Computed values

Sr2Ga2F10·H2O in Cmce by DFT (r2SCAN) → hole eff. mass (c direction) 6.8 mₑ, hole eff. mass (b direction) 16 mₑ, effective hole mass parallel to a 22 mₑ
Na3Eu2(BO3)3 in Amm2 by r2SCAN shifted to the HSE06 gap → absorption threshold for vertical transitions at α = 1 μm⁻¹ 3.14 eV, computed onset–gap separation (E_onset − E_gap) 0.09 eV, absorption threshold for vertical transitions at α = 10 μm⁻¹ 3.46 eV, absorption coefficient at 589 nm from direct transitions 0.00 per μm, ideal solar cell efficiency for a 0.5 μm thick absorber with direct absorption only 3.0 %
RbPbClF2 in Cmcm by DFT (r2SCAN) → average Bader charge of Rb 0.88 e, average Bader charge of Pb 1.52 e, average Bader charge of Cl -0.82 e, average Bader charge of F -0.79 e
Cs2CuPuBr6 in C2/m by r2SCAN+rVV10 → magnetisation μ_0M 0.17 T
β-LiAsSe2 by DFT (r2SCAN) → elastic modulus c11 46.9 GPa, elastic modulus c12 8.0 GPa, elastic modulus c13 13.7 GPa, elastic modulus c22 49.9 GPa, elastic modulus c23 8.7 GPa, elastic modulus c33 47.0 GPa
Lu2Ti2O7 in C2/m by DFT (r2SCAN) → energy separation between the two highest valence bands 0.25 eV
LaCeBr6 in Amm2 by hybrid DFT (HSE06) → computed E_gap 3.81 eV
Cs2TcICl5 in I4mm by r2SCAN+rVV10 → Cs 5p electron count per atom (filled states) 6.0, occupied Cs 5p band centre relative to the VBM -6.72 eV, Tc 4d electron count per atom (filled states) 5.2, occupied Tc 4d band centre relative to the VBM -2.92 eV, I 5p electron count per atom (filled states) 5.3, occupied I 5p band centre relative to the VBM -1.00 eV
Hf2ZrFe9 in R-3m by DFT (r2SCAN) → ΔE_f -0.16 eV atom⁻¹
HfFe2P2 in P-3m1 by DFT (r2SCAN) → interband contribution to ε_2 at 3 eV 13, interband contribution to ε_2 at 5 eV 9.9
CsRuInH6 in P312 by DFT (r2SCAN) → Cs 5p electron count per atom (filled states) 6.0, occupied Cs 5p band centre relative to the VBM -8.64 eV, Ru 4d electron count per atom (filled states) 7.5, occupied Ru 4d band centre relative to the VBM -1.37 eV, In 5s electron count per atom (filled states) 1.0, occupied In 5s band centre relative to the VBM -5.10 eV
La2Ir4Ge3Sb in P-4m2 by DFT (r2SCAN) → elastic modulus c11 229 GPa, elastic modulus c12 109 GPa, elastic modulus c13 127 GPa, elastic modulus c33 236 GPa, elastic modulus c44 68.3 GPa, elastic modulus c66 62.0 GPa
TiPd8Zn2 in C2/m by DFT (r2SCAN) → real permittivity ε′ at 633 nm -9.7, imaginary permittivity ε″ at 633 nm 32
Tl3MnIn3I8 in R-3m by r2SCAN+U+rVV10 → d_NN(Mn–I) 2.96 Å, d_NN(In–I) 3.41 Å, d_NN(Tl–I) 3.44 Å
Cs2ZnBr4 in Pnma by r2SCAN+rVV10 → average Bader charge of Cs 0.86 e, average Bader charge of Zn 1.00 e, average Bader charge of Br -0.68 e
Co5Pt in Cm by DFT (r2SCAN) → average Bader charge of Co 0.15 e, average Bader charge of Pt -0.73 e
BaZnGaAl2 in I4mm by DFT (r2SCAN) → wavelength at the reflectance minimum 460 nm, reflectivity at the bottom of the spectral dip 56 %
La5Sn in Cmmm by DFT (r2SCAN) → plasma frequency 3.43 eV, r.m.s. Fermi speed 3.59 ×10⁵ m/s, product of resistivity and mean free path 15.8 ×10⁻¹⁶ Ω m², minimum plasma frequency 3.08 eV, maximum plasma frequency 3.69 eV, resistivity scaling figure of merit ρλ for the best axis 13.8 ×10⁻¹⁶ Ω m²
Ti3WMo2B4 in Amm2 by DFT (r2SCAN) → color coordinate L* 79, color coordinate a* -1, yellowness (b*) 3, C*_ab 3
TlYSeS in P-6m2 by r2SCAN+rVV10 → energy separation between the two highest valence bands 0.80 eV
YMn2GeSi in I4mm by DFT (r2SCAN) → ΔE_f -0.60 eV atom⁻¹
Y3Pd12In in P4/mmm by DFT (r2SCAN) → Y 4d contribution to N(E_F) in states per eV per Y atom 0.36, Pd 4d contribution to N(E_F) in states per eV per Pd atom 0.38, In 5s contribution to N(E_F) in states per eV per In atom 0.12, In 5p contribution to N(E_F) in states per eV per In atom 0.17
Zn2B2O5 in P-1 by hybrid DFT (HSE06) → computed direct gap E_g^dir 5.78 eV, computed band gap including spin-orbit coupling 5.76 eV
Mg5Pd2Ga5 in C2/m by DFT (r2SCAN) → maximum ρλ over the transport axes 19.3 ×10⁻¹⁶ Ω m²
ScSnMoO6 in P4_2nm by r2SCAN+U → maximum spin moment within an atomic sphere 0.55 μB, average spin splitting within 1 eV below the valence band maximum 0.015 eV, mean spin splitting ⟨ΔE_s⟩ of the empty bands (lowest 1 eV) 0.056 eV, energy by which the best altermagnetic configuration is favored over the best non-altermagnetic one 0.2 meV per magnetic atom
BaIrSn2 in Cmcm by DFT (r2SCAN) → ħω_p (intraband, unscreened) 3.95 eV, minimum principal-axis bare plasma energy ħω_p,min 2.82 eV, lowest plasmon energy 12.09 eV, solar absorptance α_s (opaque) 50 %, visible light transmittance of a 10 nm film 38 %, width of the hyperbolic region 0.00 eV
Sr3MnSnO7 in I4mm by r2SCAN+U shifted to the HSE06 gap → long-wavelength limit of the optical refractive index n_∞ 2.14, ε_∞ 4.59, index of refraction at 589 nm 2.44, Δn(λ → ∞) 0.079, optical birefringence at 589 nm 0.377, absorption threshold for vertical transitions at α = 1 μm⁻¹ 2.15 eV
Sr4PdTi3O12 in P-1 by r2SCAN shifted to the HSE06 gap → refractive index for 589 nm light polarised parallel to the c-axis 2.52, refractive index at 589 nm in a direction 31° from the a axis 2.58, RI at 589 nm (vibration direction 31° from b) 2.58
Rb7NaZn2O6 in P-1 by DFT (r2SCAN) → E above hull 1 meV per atom, cohesive energy (E_coh) 3.00 eV atom⁻¹, crystal density 4.18 g/cm³
Ni2IrPt in P4/mmm, 193Ir Mössbauer spectroscopy by DFT (r2SCAN) → chemical isomer shift of Ir relative to iridium metal 0.59 mm/s
CaMgPt2Ga4 in Amm2 by DFT (r2SCAN) → absolute value of the nuclear quadrupole coupling constant of magnesium 8.76 MHz, highest Mg NQR frequency 2.35 MHz
Ta2PdSe6 in C2/m by r2SCAN+rVV10 → cell volume per atom 22.3 A^3/atom